First-principles data

formula; system; functional; remark; result
amorphous In-Ga-Zn oxide (In:Ga:Zn = 2:1:3); nearest metal to an H on metal at interstitial H (charge -1); HSE06 ΔSCF on r2SCAN geometries; "not checked against measurements; a learned potential made the glass; some sites include a lasting rearrangement of the glass; most sites probably have a lower form"; "Ga 2p binding energy shift scatter (1σ, 5 sites where the selected atom is Ga) 0.29 eV; In 3d binding energy shift scatter (1σ, 6 sites where the selected atom is In) 0.13 eV"
amorphous Ga2O3; nearest metal to an H on metal at an O vacancy holding two H (charge +2); r2SCAN ΔSCF; "not checked against measurements; a learned potential made the glass"; Ga 2p binding energy shift scatter (1σ, 8 sites where the selected atom is Ga) 0.34 eV